When Sr₁₂Ti₈O₂₇ (P1̄, triclinic) is calculated with r2SCAN+U, the magnetic moment per atom is 0.00 μB per atom.